Formula; Space group; System; Functional; Remark; Result
Co7Cr; P4/mmm; -; TASK; -; "density of states within about 0.2 eV of the Fermi level 0.976 states/eV per atom; spin polarisation near the Fermi level -19.45 %; largest spin moment on one atom 2.572 μB"
AlCu3Nb2; P63/mmc; -; DFT (r2SCAN); -; net magnetic moment 0.28 μB per atom
ordered CsPbAs0.5P0.5; R3m; -; r²SCAN+rVV10; -; calculated band gap 0.67 eV
Pt2Ni2GeSi; P4mm; -; hybrid DFT (HSE06); -; bulk modulus 219 GPa
Au4In3Sb2Sn3; R3m; -; DFT (PBEsol); -; formation energy -0.14 eV per atom
ordered Sc0.5Ga0.25Al0.25N; I-4; uniaxial [110] strain of +3%; GW (G₀W₀@HSE06); -; calculated smallest direct gap 4.441 eV
Ag5Al4; P-1; -; DFT (r2SCAN); -; volume 16.4 Å³ per atom
C4MoSi2Ta; P3m1; -; mBEEF; -; formation energy 0.20 eV per atom
CSe2 (carbon diselenide); P42/mnm; under 0.5 GPa pressure; PBEsol+D3(BJ); -; calculated band gap 1.51 eV
MnSb2Sc3Zr3; P-62m; under 1 GPa pressure; vdW-DF2; doubtful: the result may owe much to the strain of another method's geometry; net magnetic moment 0.00 μB per atom
CaN2Zr; Imma; -; DFT (PBEsol); -; volume 12.8 Å³ per atom
BiSe2 (bismuth diselenide); P-1; under 3 GPa pressure; r²SCAN+D3(BJ); doubtful; mean electron effective mass 0.16 electron masses
Cu5Rh7; P3m1; -; DFT (r2SCAN); -; volume 13.2 Å³ per atom
O4PbPt; P2/m; -; SevenNet-l3i5 (machine-learned potential); -; volume 13.2 Å³ per atom
InAl3N3As; Cm; on the lattice of InAl3N3P; hybrid DFT (HSE06); -; density of states within about 0.2 eV of the Fermi level 0.060 states/eV per atom
Ga4AlP3Sb2; Imm2; -; DFT (r2SCAN); -; hole mass (harmonic mean over directions) 0.187 m_e
ordered Y3Sc0.5In0.5N4; P2/m; (100) plane strained biaxially by -1.5%, remaining dimensions unchanged; DFT (r2SCAN); -; "energy relative to the unstrained cell 9.168 meV/atom; mean in-plane stress, positive in tension -6.929 GPa"
Ca2Ag8BiSb; P-4m2; -; hybrid DFT (HSE06); -; calculated band gap 0.00 eV
KScSeTe; R3m; -; DFT (LDA); -; volume 27.2 Å³ per atom
BaCeCo2O6; P4/mmm; under 4 GPa pressure; DFT (PBEsol); -; "lattice constant a 3.753 Å; lattice constant c 7.554 Å; density 7.665 g/cm³; mean distance to the nearest neighbour 2.027 Å; shortest distance from O to its first shell of neighbours 1.888 Å; longest distance from O to its first shell of neighbours 1.893 Å"
MgO6TaV; Cm; -; B3PW91; -; calculated band gap 4.32 eV
ordered Cd0.5Hg0.5S0.5Te0.5; P3m1; ε_biax = +1% in the (11-20) plane; DFT (PBEsol); -; calculated band gap 0.00 eV
PtSiZr; Pnma; ε = +3.6% along [100], all other strain components zero; MACE-MPA-0 (machine-learned potential); -; "energy relative to the unstrained cell 17.31 meV/atom; uniaxial stress, positive in tension 8.769 GPa"
Ba2Au3Al4As; P-4m2; -; DFT (r2SCAN); -; calculated band gap 0.00 eV
SbCl5 (antimony pentachloride); P63/mmc; -; HSE06+D3; doubtful; hole mass (harmonic mean over directions) 4.670 m_e
ordered Cd2Ge0.5Si0.5O4; P2/m; -; SOGGA11; doubtful: it includes the strain energy of another functional's geometry; formation energy -1.12 eV per atom
cubic perovskite rubidium cadmium chloride; -; -; MACE-MPA-0 (machine-learned potential); -; "shear modulus (Hill average) 10.86 GPa; Young's modulus (Hill average) 28.49 GPa; elastic constant C11 45.07 GPa; elastic constant C12 15.31 GPa; elastic constant C44 8.77 GPa; Poisson's ratio (Hill average) 0.312"
BiLa2Te2Y; Imm2; ε = +2.4% along [001], all other strain components zero; TM; -; density of states within about 0.2 eV of the Fermi level 0.569 states/eV per atom
CFSr; C2/m; -; DFT (r2SCAN); -; formation energy -2.23 eV per atom
AlTa3; P4/mmm; -; optB88-vdW; doubtful; mean Fermi velocity 3.439 10⁵ m/s
O4PtSe; Cmcm; under 5 GPa pressure; GW (G₀W₀@HSE06); -; calculated smallest direct gap 2.077 eV
Al2PAs; Pmn21; +2.4% uniaxial strain along [010], other dimensions held; DFT (PBEsol); -; "mean distance to the nearest neighbour 2.411 Å; shortest distance from As to its first shell of neighbours 2.455 Å; longest distance from As to its first shell of neighbours 2.484 Å"